Calculated properties

amorphous indium zinc oxide with an atomic In:Zn ratio of 5:1, metal atom (of those within 4 Å) whose 1s level changes most at interstitial H (charge +1) by LAK ΔSCF on r²SCAN geometries (remark: not checked against measurements; a learned potential made the glass; without the cell's charged background, about 0.2 eV higher per unit of positive charge; some sites include a lasting rearrangement of the glass) -> mean In 3d core-level binding-energy shift over 21 In sites (relative to the In mean in the defect-free film) 0.11 eV, In 3d CLS (min. of 21 In sites, site BE minus average In BE in the defect-free film) -0.37 eV, shift in In 3d core-electron binding energy (ΔCEBE) from the In average of the film without defects, maximum of 21 indium sites 0.39 eV, mean shift in In 3d core-electron binding energy (ΔCEBE) across the 3 sites whose first coordination shell is 4 O, measured from the In average in the defect-free film 0.22 eV, mean shift in In 3d core-electron binding energy (ΔCEBE) across the 11 sites whose first coordination shell is 5 O, measured from the In average in the defect-free film 0.20 eV, mean shift in In 3d core-electron binding energy (ΔCEBE) across the 7 sites whose first coordination shell is 6 O, measured from the In average in the defect-free film -0.08 eV
amorphous In-Ga-Zn oxide (In:Ga:Zn = 3:2:1), In atom (neighbours O at 2.09, 2.12, 2.13, 2.20 and 2.23 Å; nearest metal Ga at 3.27 Å), defect-free, quenched sample 6 by HSE06 ΔSCF on r²SCAN geometries (remark: not checked against measurements; a learned potential made the glass) -> core-electron binding energy shift ΔCEBE of In 3d from the In mean in the defect-free film 0.22 eV
monoclinic hafnia, indium dopant on a hafnium site complexed with a sulfur dopant on an oxygen site, charge -1, on the O site with 3 Hf at 2.04 to 2.14 Å, atom: In with 5 O at 2.08 to 2.35 Å and 1 S at 2.32 Å, part of the defect by r²SCAN ΔSCF (remark: such values missed their lab check, which had only other elements) -> In 3d core-level binding energy shift relative to substitutional In on the Hf site in charge state -1 -0.06 eV, initial-state component of the In 3d XPS chemical shift, referenced to indium substituting for hafnium in the -1 charge state 0.15 eV, final-state contribution to the In 3d core-level shift relative to In on the Hf site in charge state -1 -0.21 eV
In2O3 in the amorphous state, In atom (with a share of the trapped electrons; neighbours O at 2.12, 2.15 and 2.22 Å; nearest metal In at 2.82 Å; 1.8 Å from the defect) at an O vacancy with one H 2.6 Å away (charge -1; as H on metal; the missing O was bonded to 4 In; the metals nearest to the vacant site are In at 1.8 Å, In at 2.1 Å, In at 2.3 Å, In at 3.0 Å and In at 3.9 Å) by LAK ΔSCF on r²SCAN geometries (remark: not checked against measurements; a learned potential made the glass; it may ionize in a larger cell; metals trap two of the electrons, and in HSE06 such forms are almost never as stable as charge +1; without the cell's charged background, about 0.2 eV higher per unit of positive charge) -> core-electron binding energy shift ΔCEBE of In 3d from the In mean in the defect-free film -0.23 eV
amorphous phase of In-Ga-Zn-O with 2:3:1 cation stoichiometry, In atom (neighbours O at 2.08, 2.12, 2.25 and 2.27 Å; H at 1.75 Å; nearest metal Ga at 3.28 Å; 1.75 Å from the defect) at an O vacancy with one H 2.9 Å away (charge -1; as H on metal; the missing O was bonded to 1 In and 2 Ga; the metals nearest to the vacant site are Ga at 1.4 Å, Ga at 1.6 Å, In at 2.2 Å, Ga at 2.8 Å and Ga at 3.5 Å) by LAK ΔSCF on r²SCAN geometries (remark: not checked against measurements; a learned potential made the glass; metals trap two of the electrons, and in HSE06 such forms are almost never as stable as charge +1; without the cell's charged background, about 0.2 eV higher per unit of positive charge) -> core-electron binding energy shift ΔCEBE of In 3d from the In mean in the defect-free film -0.09 eV
amorphous indium gallium oxide with an atomic In:Ga ratio of 1:2, In atom (neighbours O at 2.10, 2.10, 2.14 and 2.16 Å; H at 1.86 Å; nearest metal In at 3.10 Å; 1.86 Å from the defect) at interstitial H (charge -1; as H on metal; nearest metals In at 1.9 Å, In at 2.0 Å, Ga at 3.2 Å, Ga at 3.2 Å and In at 3.5 Å) by HSE06 ΔSCF on r²SCAN geometries (remark: not checked against measurements; a learned potential made the glass; usually not the lowest form at this charge; includes a lasting rearrangement of the glass; without the cell's charged background, about 0.2 eV higher per unit of positive charge) -> core-electron binding energy shift ΔCEBE of In 3d from the In mean in the defect-free film 0.26 eV
amorphous SiO2 on amorphous InGaZnO4, In atom (bonded to 6 O at 2.03 to 2.27 Å; bonded to the added O; 4.6 Å into the amorphous InGaZnO4 from the interface) at interstitial O (charge -2; 3.6 Å into the amorphous InGaZnO4 from the interface) in a stack by r²SCAN ΔSCF on HSE06 geometries (remark: atoms' shifts narrowly missed their lab check; one small model of the interface; includes a wider rearrangement of the stack) -> ΔBE(In 3d) vs. the interior mean of defect-free amorphous InGaZnO4 -1.01 eV
amorphous In-Zn oxide (In:Zn = 1:2), In atom (with a share of the trapped electrons; neighbours O at 2.16, 2.21, 2.23 and 2.26 Å; nearest metal Zn at 2.63 Å; 2.59 Å from the defect) at interstitial H (charge -1; as a hydroxyl; nearest metals Zn at 2.4 Å, Zn at 2.4 Å, Zn at 2.4 Å, Zn at 2.4 Å and In at 2.5 Å) by LAK ΔSCF on r²SCAN geometries (remark: not checked against measurements; a learned potential made the glass; it may ionize in a larger cell; metals trap two of the electrons, and in HSE06 such forms are almost never as stable as charge +1; without the cell's charged background, about 0.2 eV higher per unit of positive charge) -> core-electron binding energy shift ΔCEBE of In 3d from the In mean in the defect-free film -0.58 eV
amorphous In-Ga-Zn oxide (In:Ga:Zn = 5:1:3), In atom (neighbours O at 2.07, 2.09, 2.09, 2.16 and 2.24 Å; nearest metal Zn at 2.98 Å; 2.87 Å from the defect) at interstitial H (charge +1; as a hydroxyl; nearest metals Ga at 2.5 Å, In at 2.6 Å, In at 2.6 Å, In at 2.9 Å and In at 3.1 Å) by LAK ΔSCF on r²SCAN geometries (remark: not checked against measurements; a learned potential made the glass; without the cell's charged background, about 0.2 eV higher per unit of positive charge) -> core-electron binding energy shift ΔCEBE of In 3d from the In mean in the defect-free film 0.19 eV
amorphous InGaZnO4 of low density (4.75 g/cm³), nearest metal to an H on metal at an O vacancy holding two H (charge 0) by LAK ΔSCF on r²SCAN geometries (remark: not checked against measurements; a learned potential made the glass; some sites include a lasting rearrangement of the glass) -> shift in In 3d core-electron binding energy (ΔCEBE) from the In average of the film without defects, maximum of 6 indium sites 0.35 eV, 1-sigma scatter of the In 3d core-electron binding energy shift (ΔCEBE) across 6 sites where the atom concerned is indium 0.18 eV, mean Zn 2p core-level binding-energy shift over 6 Zn sites (relative to the Zn mean in the defect-free film) 0.09 eV, Zn 2p CLS (min. of 6 Zn sites, site BE minus average Zn BE in the defect-free film) -0.54 eV, shift in Zn 2p core-electron binding energy (ΔCEBE) from the Zn average of the film without defects, maximum of 6 zinc sites 0.46 eV, 1-sigma scatter of the Zn 2p core-electron binding energy shift (ΔCEBE) across 6 sites where the atom concerned is zinc 0.38 eV
amorphous indium gallium oxide with an atomic In:Ga ratio of 2:1, In atom (neighbours O at 2.16, 2.19, 2.24, 2.24 and 2.29 Å; H at 1.89 Å; nearest metal In at 3.29 Å; 1.89 Å from the defect) at an O vacancy holding one H (charge +1; as H on metal; the missing O was bonded to 4 In; nearest metals In at 2.0 Å, In at 2.2 Å, In at 2.3 Å, In at 2.6 Å and In at 3.6 Å) by HSE06 ΔSCF on r²SCAN geometries (remark: not checked against measurements; a learned potential made the glass; without the cell's charged background, about 0.2 eV higher per unit of positive charge) -> core-electron binding energy shift ΔCEBE of In 3d from the In mean in the defect-free film 0.08 eV